Simulation summary

Calculations on PdAsO4 (I41md) with HSEsol yield a density of states within about 0.4 eV of the Fermi level of 0.270 states/eV per atom. Calculations on RbCsAu4AsP (F222) with PBEsol yield an onset of strong absorption (10 per μm) of 1.197 eV, a reflectance at 589 nm of 42.49 %, a refractive index at 589 nm of 2.859, a refractive index at 193 nm of 1.505 and an extinction coefficient at 193 nm of 1.164.